- rutile GeO2 (P4_2/mnm), F_i, at the global minimum of its migration energy profile: HSE06 (remark: a rival form or path lies close; not checked against measurements) lowest principal value of the defect elastic dipole, q = -1, Fermi energy at the valence-band maximum (expansion positive) 6.6 eV, elastic dipole tensor, middle principal component, q = -1, EF at VBM, positive if the defect expands the lattice 9.8 eV, highest elastic dipole principal value for the defect with charge -1, Fermi level at the top of the valence band (expansion positive) 16.1 eV
- a-InGaZnO (In:Ga:Zn = 5:1:3), In atom (bonded to 6 O at 2.05 to 2.56 Å), no defects, quench #2: HSE06 on r²SCAN geometries (remark: such values missed their lab check, which had only other elements; a learned potential made the glass) ¹¹⁵In nuclear quadrupole coupling constant (C_Q) -207 MHz
- SiH2I2 surface species on an MoSi2(112) slab (tetragonal, Si-terminated): RPBE//rev-vdW-DF2 (remark: the same calculation in rev-vdW-DF2 missed its lab check) Ead (negative = bound) 0.17 eV, formation energy referenced to gas-phase HI, SiH4 and H2 -1.06 eV
- clean (110)-oriented NiAl surface, N atom (bonded to 2 C and Hf, and to Al of the surface) of intact adsorbed HfCp(NMe2)3, adsorption density 1.08 nm⁻²: r²SCAN ΔSCF on r²SCAN+rVV10 geometries (remark: not checked against measurements; the hole is probably overscreened in this small cell) N 1s binding energy shift with respect to N bound to 2 C and one Hf in gaseous CpHf(NMe2)3 after addition of the adsorbate-free surface's work function 0.68 eV, final-state (screening) part of the N 1s shift (relative to N bonded to 2 C and Hf in gaseous HfCp(NMe2)3, after adding the adsorbate-free surface's work function) -1.69 eV
- 3C-SiC (F-43m), Ge on C's site, neutral: r2SCAN onsite force constant Φii of the germanium atom along any direction 27.5 eV/Å²
- bare Rh(111), surface Rh atom (bonded to 9 Rh, and to N of the adsorbate; 0.2 Å above the adsorbate-free surface's top heavy atom; one of 2 alike) beside intact adsorbed SiMe2(NMe2)2, coverage 1.01 per nm²: PBEsol ΔSCF on r²SCAN+rVV10 geometries (remark: its lab check passed, but had no case like this) binding energy Eb of the rhodium 3d5/2 level with respect to the Fermi energy after calibration to one experimental line 307.03 eV, EB(Rh 3d5/2) − EB(substrate Rh 3d5/2) -0.18 eV
- BH3 adsorbed on bare monoclinic ZrO2(-111), coverage 0.75 per nm², intact: RPBE-D3//r²SCAN+rVV10 (remark: not checked against measurements) E_ads (vs. ½ B2H6) -1.06 eV
- amorphous indium-gallium oxide (1:1 In:Ga), O atom (bonded to 1 In and 2 Ga; 2.91 Å from the defect) at an O vacancy holding two H (charge 0; as two H on metals; the missing O was bonded to 2 In and 1 Ga; nearest metals Ga at 1.9 Å, In at 2.1 Å, In at 2.2 Å, Ga at 3.6 Å and In at 3.7 Å): HSE06 on r²SCAN geometries (remark: such values missed their lab check; a learned potential made the glass) C_Q(¹⁷O) 2.96 MHz